Calculations on Co2Ag3Al3 (space group P4/mmm) (at 5 GPa) with GGA-PBEsol yield an atomic volume of 13.5 Å3/atom.
Calculations on GaMn₂Ta (space group P4/mmm, No. 123) (biaxially strained by +3.6% in the (001) plane, cell otherwise fixed) with vdW-DF-cx yield a net magnetic moment μ of 0.53 μB per atom.
With GGA-PBEsol, we obtain for MgCo2AsP (space group Fmm2) (Fmm2 order) an average DOS within approximately ±0.4 eV of the Fermi level of 0.573 states/eV per atom, a near-EF spin polarization of 2.06 % and a highest spin moment of any atom of 0.398 μ_B.
Calculations on arsenic monosulfide (AsS) (space group Fm3̄m, No. 225) with mBEEF yield a mean carrier speed at the Fermi energy of 11.45 10⁵ m/s.